DFT (LDA) predicts that hexagonal AlAu2 (P63/mmc, #194) has a mean density of states in a window of roughly ±0.2 eV centred on EF of 0.220 states/eV per atom. DFT-r2SCAN gives tetragonal ordered Sr0.2Ca0.8Ag (P4/mmm, #123) ((001) plane strained biaxially by +1%) a mean density of states in a window of roughly ±0.2 eV centred on EF of 0.679 states/eV per atom, an E_strained − E_unstrained of 1.309 meV atom⁻¹ and a mean in-plane stress (negative in compression) of 0.763 GPa.